DFT results

Compound	Space group	Functional	Formation energy [eV per atom]
Li$_{6}$SiWS$_{8}$	P$\bar{4}$2m, #111	PET-MAD-S 1.6 (machine-learned potential)	-1.12